crystal & symmetry & case & functional & distance between potassium and its closest atom in the bulk, charge +1 [Å] & Löwdin charge of K in the bulk, charge state +1 [e] \\
\hline
cubic Si & Fd-3m, cubic & K interstitial at the perfect screw (0°) dislocation, Burgers vector 1/2⟨110⟩, line along ⟨110⟩, core structure: glide set, reconstructed with a double period, one defect per 15.4 Å of line & r2SCAN meta-GGA & 2.59 & 0.85 \\